Computed values

formula  space group  system  theory  magnetization M [μ_B/atom]
FePd3Ag  Cmcm, no. 63  -  r2SCAN+rVV10  0.83
Fe2MnPd  Fm-3m  at 5 GPa  r²SCAN  2.49
UAs2  Pnma  -  HSE  0.67
Zr2Nb3CrN6  P3m1, no. 156  spins antiparallel between neighbouring (10-10) planes  HSE  0.00
TmNiGe  P63/mmc, no. 194  -  SCAN+rVV10  0.60
Co2Rh5Pt  I4/mmm, no. 139  -  LDA  0.68
C4H16Cl4FeN2  P21/c  at 1 GPa  HISS  0.15
AgCo8  I4/mmm  -  AM05  1.46